Calculated properties

With r2SCAN, with faces that a learned potential relaxed and DFT didn't, we obtain for CaZnOSe [P6$_3$mc] (face: (1 0 4)) an E$_{form}$ of a 5 nm particle from MLFF-relaxed slabs not re-relaxed in DFT of -1.881 eV/atom.
With r2SCAN, we obtain for RbBe$_2$F$_5$ [P4$_1$32] a heat of formation of -3.42 eV/atom.
Calculations on Rh on Ir(111) at 100 °C and 100 Pa with +2% applied strain with RPBE yield a lowest exchange energy E$_{ex}$ with the second layer of 0.14 eV, an activation energy for O + H of 1.29 eV and a ΔE‡(OH + H) of 0.91 eV.
Calculations on LaTeCl [Pnma] with r2SCAN yield an average volume per atom of 28.7 Å³ per atom.
Calculations on Np$_2$NiB$_2$N$_2$ [P$\bar{4}$m2] with r2SCAN yield a D$_{calc}$ of 10.57 g cm⁻³, a ΔE vs. competing phases of 228 meV atom⁻¹, an E$_{coh}$ per atom of 5.93 eV/atom and a DOS(E$_F$) of 0.34 per eV per atom.
With r2SCAN+rVV10, we obtain for TlBF4 [Pnma] a heat of formation of -2.84 eV/atom.
Calculations on ZnSb$_2$O$_6$ [P$\bar{3}$1m] with r2SCAN yield a D$_{calc}$ of 6.43 g cm⁻³, a ΔE vs. competing phases of 79 meV atom⁻¹ and an E$_{coh}$ per atom of 4.15 eV/atom. When ZnSb2O6 (ordonezite, P42/mnm) is measured, the density is 6.64 g/cm³.
With r2SCAN, we obtain for a (0001)-oriented surface of MoB$_2$P$_4$ [R3m] (remark: may be polar) a γ$_{surf}$ of 1.90 J/m^2.
Calculations on Cs$_2$Li$_3$InO$_4$ [Ccce] with r2SCAN yield a D$_{calc}$ of 4.80 g cm⁻³ and an E$_{coh}$ per atom of 3.73 eV/atom.
With r2SCAN+rVV10, we obtain for Na2SnCl6 [R3] an effective mass of electrons of 1.15 mₑ.
With r2SCAN, we obtain for HfSnO$_4$ [Pnc2] a heat of formation of -2.80 eV/atom.
With r2SCAN, we obtain for LaPrAl$_4$ [F$\bar{4}$3m] a D$_{calc}$ of 4.85 g cm⁻³, a ΔE vs. competing phases of 3 meV atom⁻¹ and a DOS(E$_F$) of 0.71 per eV per atom.